DFT results

crystal & system & method & remark & result \\
\hline
N3≡Ga• + SH near the polar-face Si$_3$N$_4$/GaN interface & 0.6 Å deep in GaN, interface 1, Ga-face (0001) GaN/Si$_3$N$_4$ & TASK & one site in one model; a metastable level in HSE06; the glass itself may hold the carrier; a lower structure may be missing; the passivant also bonds to other atoms; a nearby site is lower; a lower state of another sort isn't counted; its depth differs with its charge; the same calculation in HSE06 missed its lab check & transition level above valence band of GaN (+2/+1) 0.38 eV \\
an N vacancy with added O near the interface of Al2SiO5 on GaN(0001) & 1.5 Å into the GaN from interface 1, the Ga face, (0001), of GaN against Al2SiO5 & HISS & one site in one model; one charge is only metastable; the same calculation in HSE06 missed its lab check & transition level above valence band of GaN (+1/0) 4.25 eV; transition level above valence band of GaN (+1/-1) 4.12 eV \\
N vacancy close to the GaN(1$\bar{1}$00)/SiO$_2$ interface & depth 3.3 Å in GaN from interface 1, 4 Ga nearest neighbours & TASK & one site in one model; the same calculation in HSE06 missed its lab check & transition level above valence band of GaN (+3/+1) 0.09 eV; transition level above valence band of GaN (+1/0) 2.65 eV; transition level above valence band of GaN (0/-1) 2.77 eV \\
Mg on Ga's site near the interface of Al2O3 on GaN(0001) & 3.5 Å into the GaN from interface 1, the Ga face, (0001), of GaN against Al2O3 & HISS & one site in one model; a metastable level in HSE06; the same calculation in HSE06 missed its lab check & transition level above valence band of GaN (0/-1) 0.66 eV \\